First-principles data

We ran r2SCAN on cerium beryllium hydride (CeBeH$_{5}$) (Imm2) and found that its magnetic polarization J is 0.21 T and its spin polarization at the Fermi level is 87 %.